tetragonal ordered ScPt₅Sb₀.₅As₀.₅ [#139]
functional: vdW-DF3-opt1
energy of mixing from ScPt5Sb and ScPt5As in the P4/mmm structure: 12.29 meV/atom